Computed values

elementary step CH$_3$C(CH)C(CH$_3$)CHO* + * → CH$_3$C(C)C(CH$_3$)CHO* + H* on Ru(10-15); RPBE//rev-vdW-DF2 (remark: not checked against measurements); ΔE$_r$ (each adsorbed species calculated separately): -0.75 eV
a-SiO$_2$ with Si-CH$_3$ species at an areal density of 4.1 nm⁻², etch step (*O)3Si(CH3) + H2O(g) → (*O)3Si(OH) + CH4(g) (H2O replacing CH3), Si center with bond distances of 1.61, 1.64 and 1.66 Å to O and 1.84 Å to C before reaction, 1.84 Å bond cleaved, 1.45 nm² simulation cell; HSE06-D3(BJ)//r2SCAN+rVV10 with a ωB97M-V cluster correction (remark: not checked against measurements; may include the release of crowding strain; one patch of a glass that a learned potential made; one site of one small amorphous model); net energy change from isolated reactants to isolated products: -1.18 eV; energy of the adsorbed products relative to the separated reactants: -1.31 eV; desorption energy E$_{des}$ of the volatile product: 0.13 eV
amorphous HfO$_2$ film surface with an areal OH density of 6.7/nm², reaction O-[C5H13O2Si]* + Hf(NEtMe)4 → O-Hf(NEtMe)3* + [C5H13O2Si]NEtMe* (Hf(NEtMe)4 = tetrakis(ethylmethylamido)hafnium) at a full inhibitor layer of trimethoxy(propyl)silane (bound by Si(nPr)(OMe)3 + H* → SiC5H13O2* + CH4O; 2.5 per nm²), less one molecule per cell,, surface cell area 1.19 nm²; rev-vdW-DF2//r2SCAN+rVV10 (remark: not checked against measurements; one patch of a glass that a learned potential made; other bonds change too); E(adsorbed products) − E(separated reactants): 0.01 eV
clean (110) facet of Mo, reaction MoO2Cl2 → MoO2Cl* + Cl* at a full inhibitor layer of methoxytrimethylsilane (bound by SiMe3(OMe) → SiC4H11O* + ½ H2; 2.6 per nm²), less one molecule per cell,, surface cell area 1.54 nm²; rev-vdW-DF2//r2SCAN+rVV10 (remark: not checked against measurements); E(adsorbed products) − E(separated reactants): -4.99 eV
hydrogen transfer from adsorbed CH$_3$CH$_2$CH to the Si-terminated TiSi(210) surface (b < c < a setting) to form adsorbed CH$_3$CH$_2$C; RPBE//rev-vdW-DF2 (remark: not checked against measurements); ΔE$_r$ (each adsorbed species calculated separately): 0.45 eV
the reaction TaF* + H* → Ta* + HF* on Al-terminated Al3Ta(110); RPBE//rev-vdW-DF2 (remark: this method puts whole depositions too far uphill); ΔE$_r$ (each adsorbed species calculated separately): 1.95 eV
MoO$_2$I* → MoO$_2$* + I* on the Si-terminated Mo$_3$Si(110) surface; RPBE//rev-vdW-DF2 (remark: this method puts whole depositions too far uphill); ΔE$_r$ (each adsorbed species calculated separately): -0.22 eV
H-covered Si(001)-2×1, reaction H* + H* → H2(g) (recombinative desorption; both atoms leave one Si atom) with both atoms from the first of two neighbouring top atoms that aren't dimerised (SiH-H and GeH-H), 2.36 nm² supercell; rev-vdW-DF2//r2SCAN+rVV10 (remark: not checked against measurements); energy of reaction to the separated products: 1.38 eV; ΔE(ads. products), pre-desorption reaction energy: 1.63 eV
I atom transfer from adsorbed SiICH₂CHCH₂ to the Si-terminated NiSi₂(111) surface, leaving SiCH₂CHCH₂*; optB88-vdW//rev-vdW-DF2 (remark: not checked against measurements); ΔE$_r$ (each adsorbed species calculated separately): -0.05 eV
amorphous Si3N4 with 4.3 NH2 and 4.3 NH per nm², reaction [C2H3O2]* + Hf(NEtMe)4 → NEtMe* + [C2H3O2]Hf(NEtMe)3 (Hf(NEtMe)4 = tetrakis(ethylmethylamido)hafnium) at a full inhibitor layer of acetic acid (bound by AcOH + NH2* → C2H3O2* + NH3; 4.3 per nm²), less one molecule per cell,, 1.16 nm² cell; optB88-vdW//r2SCAN+rVV10 (remark: not checked against measurements; its edge-sharing tetrahedra may be unusually reactive; one patch of a glass that a learned potential made; the slab has a lower form); E(adsorbed products) − E(separated reactants): -1.93 eV; E(separated products) − E(separated reactants): -0.71 eV
amorphous MoO$_3$ with an OH density of 4.1 nm⁻², as a model of native Mo oxide, reaction O-H* + Hf(NMe2)4 → O-Hf(NMe2)3* + HNMe2 (Hf(NMe2)4 = tetrakis(dimethylamido)hafnium), surface cell area 1.46 nm²; HSE06-D3(BJ)//r2SCAN+rVV10 (remark: not checked against measurements; a structure isn't fully relaxed; its electronic state is in doubt; one patch of a glass that a learned potential made; the path was followed in a higher electronic state); E(adsorbed products) − E(separated reactants): -3.17 eV; energy required to desorb the gaseous product: 1.31 eV
the reaction AlF3* → AlF2* + F* on Al/Co-terminated CoAl(110); rev-vdW-DF2 (remark: this method puts whole depositions too far uphill); ΔE$_r$ (each adsorbed species calculated separately): 0.54 eV
reaction Ti(N(CH3)2)3(Cp)* → Ti(CH3NCH2)(N(CH3)2)2(Cp)* + H* on Al-terminated γ-TiAl(110); RPBE//rev-vdW-DF2 (remark: this method puts whole depositions too far uphill); ΔE$_r$ (each adsorbed species calculated separately): 0.33 eV
elementary step CH$_3$CH$_2$CH$_2$CH$_2$* + * → CH$_3$CH$_2$CHCH$_2$* + H* on Rh(111); rev-vdW-DF2 (remark: not checked against measurements); ΔE$_r$ (each adsorbed species calculated separately): -0.38 eV
silicon oxycarbide (amorphous, 9 at% C, 0 at% H, model formula Si$_{42}$C$_{10}$O$_{64}$), reaction Si-O + NH3 → Si-NH2 + H-O of one molecule with one Si-O bond, one representative site, d(Si–O) = 1.61 Å, ∠Si–O–Si = 129°, attacked Si bound to 4 O, leaving O to 2 Si; rev-vdW-DF2 on r2SCAN+rVV10 geometries (remark: the same calculation in r2SCAN+rVV10 missed its lab check on reaction energies; the glass is a bond-switching model; the attacked bond doesn't fully break); product-state energy with the free molecule plus empty glass as the zero of energy (negative = more stable): 0.91 eV
Si$_{0.5}$Ge$_{0.5}$(100)(2×1) with one H per dimer atom, etch step F2(g) → 2 F (together on the site's own Si), with the surface's Ge-Si and Si-H parted (the first reaction of F2 near the Si-Ge dimer bond of (*Ge)2(*GeH)SiH), starting geometry around one Ge atom: Ge-H bond of 1.54 Å, Ge-Si bonds of 2.40, 2.41 and 2.44 Å, in a cell of 1.22 nm²; HSE06-D3(BJ)//r2SCAN+rVV10 (remark: not checked against measurements; one random arrangement of the alloy; other bonds change too); reaction energy from the separated reactants to the product: -7.15 eV
clean (111) facet of Cu, reaction Ta(NMe2)5 → Ta(NMe2)4* + NMe2* (Ta(NMe2)5 = pentakis(dimethylamido)tantalum) at a full inhibitor layer of acetic acid (bound by AcOH → C2H3O2* + ½ H2; 6.7 per nm²), less one molecule per cell,, surface cell area 1.48 nm²; r2SCAN+rVV10 (remark: not checked against measurements; a surface atom is drawn up, over an unknown barrier; the inhibitors move aside, over an unknown barrier); E(adsorbed products) − E(separated reactants): 2.37 eV
otherwise H-terminated 4H-SiC(000-1) with bilayer steps, reaction SiHCl(g) → SiHCl* (addition to dangling bonds; the Si atom bridges the two sites) at an atom of a step's edge and a top atom bonded to it (bare Si and bare C), 2.62 nm² supercell; r2SCAN+rVV10 (remark: not checked against measurements; other bonds change too); reaction energy relative to the separated reactants: -3.19 eV
clean (110) facet of W, reaction Ti(NMe2)4 → C8H23N4Ti* + H* (by C-H scission; Ti(NMe2)4 = tetrakis(dimethylamido)titanium), surface cell area 1.13 nm²; r2SCAN+rVV10 (remark: not checked against measurements); E(adsorbed products) − E(separated reactants): -4.87 eV
surface reaction IrH(PF$_3$)$_3$_ads → IrH(PF$_3$)$_2$_ads + PF$_3$_ads over Ir(111); optB88-vdW//rev-vdW-DF2 (remark: this method puts whole depositions too far uphill); ΔE$_r$ (each adsorbed species calculated separately): -0.53 eV
elementary step Mo(PF$_3$)$_5$* → Mo(PF$_3$)$_4$* + PF$_3$* over the Si termination of hexagonal MoSi$_2$(10-11); r2SCAN+rVV10//rev-vdW-DF2 (remark: this method puts whole depositions too far uphill); ΔE$_r$ (each adsorbed species calculated separately): -0.86 eV
amorphous hydrogenated carbon (a-C:H) containing 36 at.% hydrogen (C$_{96}$H$_{54}$ model), reaction C=C + HF → C(F)-CH of one molecule with one C=C bond, min. found across such bonds; r2SCAN on r2SCAN+rVV10 geometries (remark: the same calculation in r2SCAN+rVV10 missed its lab check on reaction energies; the glass is a bond-switching model); product-state energy with the free molecule plus empty glass as the zero of energy (negative = more stable): -1.18 eV
SiH$_2$Cl$_2$(a) → SiHCl$_2$(a) + H(a) on NiSi(111)-Ni/Si; optB88-vdW//rev-vdW-DF2 (remark: not checked against measurements); ΔE$_r$ (each adsorbed species calculated separately): -1.24 eV
the reaction Al(acac)Cl2* → Al(acac)Cl* + Cl* on Al-terminated θ-CuAl2(001), acac: acetylacetonate; RPBE//rev-vdW-DF2 (remark: this method puts whole depositions too far uphill; an adsorbate has partly split; the surface itself rearranges); ΔE$_r$ (each adsorbed species calculated separately): -0.16 eV
amorphous Ta$_2$O$_5$ film surface with an areal OH density of 4.7/nm², reaction [C2H5O]* + MoCl5 → Cl* + [C2H5O]MoCl4 at a full inhibitor layer of ethanol (bound by EtOH + OH* → C2H5O* + H2O; 4.7 per nm²), less one molecule per cell,, surface cell area 1.27 nm²; HSE06-D3(BJ)//r2SCAN+rVV10 (remark: not checked against measurements; one patch of a glass that a learned potential made; the separated products may be too high; the slab has a lower form); E(separated products) − E(separated reactants): -0.33 eV
H/Ge(100)-(2×1) at one H per dimer atom, reaction Ge-H* + BCl3 → Ge-BCl2* + HCl, surface cell area 1.28 nm²; optB88-vdW//r2SCAN+rVV10 (remark: not checked against measurements); E(adsorbed products) − E(separated reactants): 0.19 eV; E(separated products) − E(separated reactants): 0.42 eV; energy required to desorb the gaseous product: 0.22 eV
m-ZrO$_2$(-111) hydroxylated with 4.5 bridging OH nm⁻², reaction O-H* + Ru(chd)(CO)3 → O-Ru(CO)3(chd·H)* (Ru(chd)(CO)3 = tricarbonyl(1,3-cyclohexadiene)ruthenium), surface cell area 1.33 nm²; r2SCAN+rVV10 (remark: not checked against measurements); E(adsorbed products) − E(separated reactants): -0.38 eV
glassy SiO_x at x = 1.5 (Si$_{44}$O$_{66}$ structural model), reaction Si-O + HF → Si-F + H-O of one molecule with one Si-O bond, a 1.63 Å bond chosen as representative, in a 137° Si–O–Si bridge, with 3 O and 1 Si on the attacked Si and 2 Si on the leaving O; r2SCAN+rVV10 (remark: this method missed its lab check on reaction energies; the glass is a bond-switching model); product-state energy with the free molecule plus empty glass as the zero of energy (negative = more stable): 0.32 eV
the reaction CH3N(C)CH2C(CH2)O* + O* → CH3N(C)CH2C(CH)O* + OH* on Ni(111); rev-vdW-DF2 (remark: not checked against measurements); ΔE$_r$ (each adsorbed species calculated separately): 0.25 eV
reaction Hf(N(CH3)2)3(NH2)* → Hf(N(CH3)2)2(NH2)* + N(CH3)2* on Hf/N-terminated HfN(100); optB88-vdW//rev-vdW-DF2 (remark: this method puts whole depositions too far uphill; the program warned about an electronic state); ΔE$_r$ (each adsorbed species calculated separately): 0.63 eV
the reaction SiHCl3* → SiHCl2* + Cl* on Si-terminated CoSi2(111); r2SCAN+rVV10//rev-vdW-DF2 (remark: not checked against measurements); ΔE$_r$ (each adsorbed species calculated separately): -0.96 eV
N(CH$_3$)$_2$(a) → CH$_3$NCH$_2$(a) + H(a) on IrAl(110)-Al/Ir; r2SCAN+rVV10//rev-vdW-DF2 (remark: not checked against measurements); ΔE$_r$ (each adsorbed species calculated separately): -0.62 eV